DFT results

Task: estimate the DD-PBE0 on HSE06 geometries result for the Ca–W complex (Ca_Hf–W_Hf) in monoclinic HfO2 (charge +1, spin 1/2, about C1 symmetry, nucleus: Hf with 7 O at 2.05 to 2.26 Å, 3.78 Å from the atom with the most spin) (remark: this charge is never the stable one).
Answer: Voronoi atomic spin population ρ -0.001 electrons